First-principles data

At the PET-OMat-S (machine-learned potential) level, Mg₄LaCa [Immm, #71] shows a formation energy from the elements of -0.05 eV/atom.
According to r2SCAN meta-GGA, gadolinium pyrosilicate [C2/m, #12] has a formation energy from the elements of -3.43 eV/atom.
According to PET-OMAD-S (machine-learned potential), Ag₅MgSr [I-4m2, #119] has a formation energy from the elements of -0.21 eV/atom.
According to HSE06 hybrid DFT, AgZnIn [F-43m] has a formation energy from the elements of 0.07 eV/atom.
According to r²SCAN+rVV10, Au₅SiP [P4/mmm, #123] has a formation energy from the elements of 0.26 eV/atom.
According to AM05, LuNiGa [P-6m2] has a formation energy from the elements of -0.58 eV/atom.
At the r²SCAN+rVV10 level, Ni₆SiAs [P4/mmm, #123] shows a formation energy from the elements of -0.30 eV/atom.
At the PET-MAD-S 1.6 (machine-learned potential) level, WMo₂B₂ [P4/mbm, #127] shows a formation energy from the elements of -0.38 eV/atom.
According to SCAN+rVV10, potassium dichloroiodate [P6₃/mmc, #194] (remark: doubtful: it includes the strain energy of another functional's geometry) has a formation energy from the elements of -1.34 eV/atom.
According to PET-MAD-S 1.6 (machine-learned potential), Mg₆S₅Se [C2/m, #12] has a formation energy from the elements of -1.66 eV/atom.
At the TPSS level, CaYCdAg [F-43m] shows a formation energy from the elements of -0.28 eV/atom.
According to r²SCAN+SOC, Ti2NbAu [P4/mmm] has a formation energy from the elements of -0.31 eV/atom.
According to r2SCAN meta-GGA, Rh₃IrMo₄ [I4/mmm, #139] has a formation energy from the elements of -0.22 eV/atom.
At the r2SCAN meta-GGA level, BiSrCdAsO₆ [R3, #146] shows a formation energy from the elements of -1.67 eV/atom.
According to r²SCAN-L, AlAuTi [I4mm, #107] has a formation energy from the elements of -0.40 eV/atom.
According to r²SCAN+SOC, Ta2Ru [P-3m1] (remark: doubtful: it includes the strain energy of another functional's geometry) has a formation energy from the elements of -0.33 eV/atom.
At the r2SCAN meta-GGA level, Ti₅Ta₂ [I4/mmm, #139] shows a formation energy from the elements of 0.10 eV/atom.
At the rev-vdW-DF2 level, In₄Pt₃ [R-3m, #166] (remark: doubtful: it includes the strain energy of another functional's geometry) shows a formation energy from the elements of -0.36 eV/atom.
According to rVV10, NbWS₄ [P-6m2, #187] has a formation energy from the elements of -1.02 eV/atom.
At the DFT-LDA level, ordered Cs₀.₅Rb₀.₅GeF₃ [Pm, #6] shows a formation energy from the elements of -2.63 eV/atom.
According to HSE06 hybrid DFT, YCoAl5 [P4/mmm] (remark: doubtful: it includes the strain energy of another functional's geometry) has a formation energy from the elements of -0.44 eV/atom.
According to r²SCAN+D3(BJ), CuVTi₂ [P4₂/mmc, #131] has a formation energy from the elements of -0.03 eV/atom.
At the r²SCAN+SOC level, Rh₃Ru₅ [Amm2, #38] shows a formation energy from the elements of 0.02 eV/atom.
According to DFT-LDA, Zn₃Sb₆Se₂S [Cm, #8] has a formation energy from the elements of -0.21 eV/atom.
According to HSE06 hybrid DFT, V₂AuCuO₆ [R3, #146] has a formation energy from the elements of -1.53 eV/atom.
At the RPA@r²SCAN level, Al₂MnSi [P6₃/mmc, #194] shows a formation energy from the elements of -0.25 eV/atom.
At the TM level, Ir₅Cr [P-62m, #189] shows a formation energy from the elements of -0.09 eV/atom.
At the DFT-LDA level, Al₄GaN₂Sb₃ [I-4m2, #119] shows a formation energy from the elements of -0.28 eV/atom.
According to SevenNet-l3i5 (machine-learned potential), ZrAuGe2 [P4/nmm] has a formation energy from the elements of -0.47 eV/atom.
According to DFT-LDA, InCoMn₂ [P4mm, #99] (remark: doubtful: it includes the strain energy of another functional's geometry) has a formation energy from the elements of 0.44 eV/atom.
According to MS0, ordered Hf₀.₅Zr₀.₅TaGe [I4mm, #107] (remark: doubtful: it includes the strain energy of another functional's geometry) has a formation energy from the elements of -0.66 eV/atom.
According to r2SCAN meta-GGA, Ni₂Cu₂PdSc [Imm2, #44] has a formation energy from the elements of -0.37 eV/atom.